DFT results

We ran LDA on ScIn2AlN4 (R-3m) and found that its ΔHf is -0.89 eV atom⁻¹.
We ran PBEsol on intermetallic ScAgSn (P63mc, No. 186) and found that its ΔHf is -0.54 eV atom⁻¹.